Simulation summary

MoTaW6 [P2/m] / EAM (force field) / frequency of the lowest Γ-point optical mode (negative values denote imaginary frequencies) 78.25 cm⁻¹
C5NbTa3Ti [R3m], -1% uniaxial strain along [0001] / DFT (PBEsol) / atomic volume 11 Å3/atom
2H-AsGa / GW (G0W0@PBE) / calculated lowest direct band-gap energy E_dir 1.271 eV; vs experiment: AsGa (cubic, F-43m): band gap = 1.42 eV (direct)
Cs5NaSe3 [P-62m] / DFT (PBEsol) / hole effective mass (harmonic mean over directions) 0.794 m_0
Mo2TaW3 [Cm], -3% uniaxial strain along [010], other dimensions held / DFT (r2SCAN) / average distance from each atom to its closest neighbor 2.699 angstrom / shortest Mo–neighbor distance in the first coordination shell 2.700 angstrom / maximum distance from Mo to its first-shell neighbors 2.762 angstrom
Al5Cu [Pmmn], at 3 GPa / EAM (force field) / atomic volume 14 Å3/atom
BaF4Hg [R-3m], at 8 GPa / PET-OMat-S (machine-learned potential) / atomic volume 16 Å3/atom
MoS2Te2W [Cm], -0.75% biaxial strain in the (100) plane / r2SCAN+D3(BJ) / maximum distance from W to its first-shell neighbors 2.384 angstrom / ε_⊥ (normal to the (100) plane) 0.511 %
CuGaSTe [Amm2] / optB86b-vdW / electronic DOS in a window of about ±0.4 eV centered on the Fermi energy 0.215 states/eV per atom
Al9MnMoZn [P-6m2] / revPBE / electronic DOS in a window of about ±0.4 eV centered on the Fermi energy 0.445 states/eV per atom / spin polarization around the Fermi energy -9.87 % / maximum spin magnetic moment on a single atom 1.556 μB
LiMg6MnO8 [P4/mmm], +2% biaxial strain in the (100) plane / DFT (PBEsol) (remark: doubtful: the average over energy may be far from the value at the Fermi level itself, and can even change the other way) / spin polarization around the Fermi energy 56.92 %
MgPb4Se2Te3 [I-4m2] / DFT (PBEsol) / atomic volume 38 Å3/atom
ordered Hf0.625Ti0.375N [C2/m] / MACE-MPA-0 (machine-learned potential) (remark: without LO-TO splitting) / highest-frequency Γ mode without LO–TO splitting 555 cm⁻¹
ordered In1.5Ga0.5O3 [R3], -2% biaxial strain in the (0001) plane / PET-OMat-S (machine-learned potential) / atomic volume 12 Å3/atom
CuK5Se3 [P-62m], +0.75% biaxial strain in the (0001) plane / PET-OMat-S (machine-learned potential) / atomic volume 37 Å3/atom
β-N4Sn3, +0.75% uniaxial strain along [0001] / SevenNet-l3i5+D3(BJ) (machine-learned potential) / elastic strain energy 0.586 meV per atom / axial stress under uniaxial loading (tensile positive) 1.439 GPa